Task: estimate the rVV10+SOC result for Li2UBr6 (P-31c) (remark: not the ground state).
Answer: net magnetic moment μ 0.20 μ_B/atom

Task: estimate the r2SCAN meta-GGA result for neutral antisite Sc on the Co sublattice (Sc<sub>Co</sub>) in Sc<sub>5</sub>Co<sub>2</sub>Te (scandium cobalt telluride) (Fmmm) (supercell size: 32 atoms, reference: pure elements).
Answer: defect formation enthalpy ΔH<sub>f</sub> 1.92 eV